InAlO3 (R32)
functional: DFT (PBEsol)
elastic stiffness c44: 83.02 GPa
highest Γ-point phonon frequency of the simulation cell: 668.0 cm-1
Hill-averaged Poisson ratio: 0.305
longitudinal wave velocity of the polycrystalline aggregate: 7.347 km s⁻¹
speed of sound (shear waves, polycrystal): 3.892 km s⁻¹
elastic Debye temperature θ_D: 589.7 K